DFT results

ZrScN2 [P4/mmm]
functional: PET-OMAD-S (machine-learned potential)
cell volume per atom: 11.4 A^3/atom